We ran r2SCAN on AlRu2Nb6 [#12] and found that its d_NN(Nb–Nb) is 2.68 Å, its NN Nb–Ru separation is 2.72 Å and its NN Ru–Al separation is 2.75 Å.

We ran r²SCAN+rVV10 on C7H15ClN2O [#4] and found that its conduction-band effective mass at 15° from the a axis is 2.6 m_0, its electron effective mass along a direction 15° from the reciprocal axis c* is 4.1 m_0 and its m_e* along b is 4.6 m_0.

When Sc6SbSe3 [P21/m] is calculated with r2SCAN, the cell volume per atom is 22.4 Å³ per atom.

We ran r²SCAN+U shifted to the HSE06 gap on K2WF6 [P42/mnm] and found that its n_o(589 nm) is 1.46 and its n (E ∥ c, λ = 589 nm) is 1.47.